First-principles data

Calculations on InCdAsS (space group #156) with r2SCAN yield a density ρ of 5.13 g/cm^3 and a formation energy with respect to competing phases of 21 meV per atom.

In the lab, MnTlF3 (Pm-3m) shows a density of 6.79 g/cm³ (cubic perovskite). Calculations on cubic perovskite MnTlF3 with r2SCAN yield a density ρ of 6.94 g/cm^3, a formation energy with respect to competing phases of -25 meV per atom and a cohesion energy of 4.13 eV per atom.

Calculations on Pd2CaGe2 (space group #139) with r2SCAN yield a density ρ of 7.05 g/cm^3, a formation energy with respect to competing phases of -35 meV per atom, a cohesion energy of 4.34 eV per atom and a density of states at the Fermi level of 0.50 per eV per atom.

Measurements on RhBiTe (pyrite type) find a density of 10.61 g/cm³ (298 K, X-ray density). Calculations on RhBiTe (space group #29) with r2SCAN yield a density ρ of 10.30 g/cm^3, a formation energy with respect to competing phases of 6 meV per atom and a cohesion energy of 3.74 eV per atom.

With r2SCAN, we obtain for U2ScRh5B2 (space group P4/mbm) a density ρ of 11.50 g/cm^3, a formation energy with respect to competing phases of 126 meV per atom, a cohesion energy of 6.11 eV per atom and a density of states at the Fermi level of 0.89 per eV per atom.

As measured, Zr5Sc2O13 (R-3) has a density of 5420 kg/m³. Calculations on Zr5Sc2O13 (space group #1) with PBE yield a density ρ of 5.37 g/cm^3, a formation energy with respect to competing phases of 34 meV per atom and a cohesion energy of 7.41 eV per atom.

Calculations on TaMnP (space group Pnma) with r2SCAN yield a density ρ of 11.16 g/cm^3, a formation energy with respect to competing phases of -60 meV per atom, a cohesion energy of 5.64 eV per atom and a density of states at the Fermi level of 0.49 per eV per atom.

With PBEsol, we obtain for MgFeSiO4 (space group Imm2) a density ρ of 4.26 g/cm^3.

Calculations on Au2MgGd (space group #225) with r2SCAN yield a density ρ of 11.39 g/cm^3, a formation energy with respect to competing phases of 17 meV per atom, a cohesion energy of 3.91 eV per atom and a density of states at the Fermi level of 0.50 per eV per atom.

Measurements on WB2 (hexagonal) find a density of 12.75 g/cm³. Calculations on ReB2-type WB2 (space group #194) with r2SCAN yield a density ρ of 11.93 g/cm^3, a cohesion energy of 7.15 eV per atom and a density of states at the Fermi level of 0.11 per eV per atom.

Calculations on FeCuRb2Cl6 (space group #164) with r2SCAN+rVV10 yield a density ρ of 3.43 g/cm^3, a formation energy with respect to competing phases of -14 meV per atom and a cohesion energy of 3.43 eV per atom.

Calculations on Ru2Sr2O7 (space group #227) with r2SCAN yield a density ρ of 5.72 g/cm^3, a formation energy with respect to competing phases of 81 meV per atom, a cohesion energy of 5.17 eV per atom and a density of states at the Fermi level of 0.34 per eV per atom.

With r2SCAN, we obtain for BeSrGe (space group #129) a density ρ of 4.40 g/cm^3, a formation energy with respect to competing phases of 105 meV per atom, a cohesion energy of 3.53 eV per atom and a density of states at the Fermi level of 0.08 per eV per atom.

Calculations on Se2S10 (space group #12) with r2SCAN+D4 yield a density ρ of 2.43 g/cm^3 and a formation energy with respect to competing phases of 31 meV per atom.

With r2SCAN, we obtain for CuCsO (space group #139) a density ρ of 4.80 g/cm^3, a formation energy with respect to competing phases of -55 meV per atom and a cohesion energy of 3.54 eV per atom.

With r2SCAN+U, we obtain for Sr2CoMnO6 (space group I4/mmm) a density ρ of 5.61 g/cm^3, a formation energy with respect to competing phases of 61 meV per atom and a density of states at the Fermi level of 0.44 per eV per atom.

When NaIO4 (I41/a) is measured, the density is 4.17 g/cm³. With r2SCAN, we obtain for NaIO4 (space group #13) a density ρ of 4.52 g/cm^3 and a cohesion energy of 2.97 eV per atom.

With PBE, we obtain for Sr2ZnF6 (space group I4/mmm) a density ρ of 4.55 g/cm^3, a formation energy with respect to competing phases of 97 meV per atom and a cohesion energy of 4.54 eV per atom.

In the lab, Sc2MnS4 (Fd-3m) shows a density of 3.03 g/cm³ (spinel, X-ray density, X-ray diffraction). Calculations on spinel Sc2MnS4 with PBE yield a density ρ of 3.04 g/cm^3, a formation energy with respect to competing phases of 1 meV per atom and a cohesion energy of 5.04 eV per atom.

With r2SCAN+rVV10, we obtain for CuNa5O2Se (space group #123) a density ρ of 2.84 g/cm^3, a formation energy with respect to competing phases of -23 meV per atom and a cohesion energy of 3.30 eV per atom.

In the lab, CuCl (F-43m) shows a cohesive energy of 143 kcal/mol. In the lab, CuCl (nantokite, F-43m) shows a density of 4.14 g/cm³ (measured specific gravity). With r2SCAN+rVV10, we obtain for NaCl-type CuCl a density ρ of 5.12 g/cm^3 and a cohesion energy of 3.17 eV per atom.

Calculations on Mn3V2O8 (space group R-3m) with r2SCAN+U yield a density ρ of 4.25 g/cm^3 and a formation energy with respect to competing phases of 22 meV per atom.

Calculations on ThNBr (space group #129) with optB86b-vdW yield a density ρ of 8.57 g/cm^3 and a formation energy with respect to competing phases of -310 meV per atom.

With r2SCAN+rVV10, we obtain for RbAu3Se2 (space group P-3m1) a density ρ of 8.29 g/cm^3, a formation energy with respect to competing phases of 24 meV per atom and a cohesion energy of 3.38 eV per atom.

Calculations on Zn2La2I (space group #194) with PBE yield a density ρ of 6.19 g/cm^3, a formation energy with respect to competing phases of -23 meV per atom, a cohesion energy of 3.09 eV per atom and a density of states at the Fermi level of 0.99 per eV per atom.

Calculations on Rb5S2Cl (space group #62) with r2SCAN+rVV10 yield a density ρ of 3.20 g/cm^3, a formation energy with respect to competing phases of 62 meV per atom and a cohesion energy of 2.88 eV per atom.

With r2SCAN+U, we obtain for NiF3 (space group #148) a density ρ of 4.48 g/cm^3.

Calculations on ScCsBr3 (space group #194) with r2SCAN+rVV10 yield a density ρ of 4.31 g/cm^3 and a cohesion energy of 3.80 eV per atom.

With r2SCAN+rVV10, we obtain for Ba2SbH (space group #129) a density ρ of 5.21 g/cm^3, a formation energy with respect to competing phases of -34 meV per atom and a cohesion energy of 3.52 eV per atom.

With r2SCAN, we obtain for Rh2MnNb (space group #225) a density ρ of 9.74 g/cm^3, a formation energy with respect to competing phases of -10 meV per atom, a cohesion energy of 5.60 eV per atom and a density of states at the Fermi level of 0.79 per eV per atom.

Calculations on Ir5MnSc2B2 (space group #127) with PBE yield a density ρ of 13.81 g/cm^3, a formation energy with respect to competing phases of -53 meV per atom, a cohesion energy of 6.87 eV per atom and a density of states at the Fermi level of 0.31 per eV per atom.

With r2SCAN, we obtain for Hg3RbTe (space group #187) a density ρ of 7.59 g/cm^3, a cohesion energy of 1.16 eV per atom and a density of states at the Fermi level of 0.42 per eV per atom.